DFT results

We ran r2SCAN+rVV10 shifted to the HSE06 gap on monoclinic Cs2La2PaSe6 [C2/m, no. 12] and found that its static index of refraction (electronic only) is 2.13, its ε_inf is 4.53, its n(589 nm) is 2.29, its birefringence Δn at long wavelengths is 0.145, its birefringence (λ = 589 nm) is 0.267 and its direct absorption onset at α = 1 μm⁻¹ is 2.18 eV.

We ran r2SCAN+rVV10 shifted to the HSE06 gap on Na2AgAsS4 [I-4] and found that its static index of refraction (electronic only) is 2.27, its ε_inf is 5.15, its n(589 nm) is 2.44, its birefringence Δn at long wavelengths is 0.138, its birefringence (λ = 589 nm) is 0.190 and its direct absorption onset at α = 1 μm⁻¹ is 2.45 eV.

We ran r2SCAN shifted to the HSE06 gap on Ba2SrMoO6 [I4/m] and found that its static index of refraction (electronic only) is 2.12, its ε_inf is 4.48, its n(589 nm) is 2.19, its birefringence Δn at long wavelengths is 0.010, its birefringence (λ = 589 nm) is 0.008 and its Abbe number V_d is 19.

We ran r2SCAN+rVV10 shifted to the HSE06 gap on Lu(OH)2Br [P21/m] and found that its static index of refraction (electronic only) is 1.91, its ε_inf is 3.65, its n(589 nm) is 1.94, its birefringence Δn at long wavelengths is 0.100, its birefringence (λ = 589 nm) is 0.105 and its Abbe number V_d is 44.

When Ba2As2Te5 [P21] is calculated with r2SCAN+rVV10 shifted to the HSE06 gap, the static index of refraction (electronic only) is 3.60, the ε_inf is 13.0, the n(589 nm) is 3.46, the birefringence Δn at long wavelengths is 0.532, the birefringence (λ = 589 nm) is 0.219 and the direct absorption onset at α = 1 μm⁻¹ is 0.77 eV.

When triclinic Rb4B9Se9 [P-1, no. 2] is calculated with r2SCAN shifted to the HSE06 gap, the static index of refraction (electronic only) is 2.03, the ε_inf is 4.11, the n(589 nm) is 2.11, the birefringence Δn at long wavelengths is 0.026, the birefringence (λ = 589 nm) is 0.030 and the Abbe number V_d is 16.

We ran r2SCAN+rVV10 shifted to the HSE06 gap on triclinic C12H10BiCl3N2 [P-1, no. 2] and found that its static index of refraction (electronic only) is 1.99, its ε_inf is 3.95, its n(589 nm) is 2.11, its birefringence Δn at long wavelengths is 0.475, its birefringence (λ = 589 nm) is 0.656 and its Abbe number V_d is 8.7.

We ran r2SCAN shifted to the HSE06 gap on cubic Bi13O20 [I23, no. 197] and found that its static index of refraction (electronic only) is 2.35, its ε_inf is 5.54, its n(589 nm) is 2.48, its direct absorption onset at α = 1 μm⁻¹ is 2.50 eV, its calculated absorption onset energy minus bandgap is 0.97 eV and its direct absorption onset at α = 10 μm⁻¹ is 4.18 eV.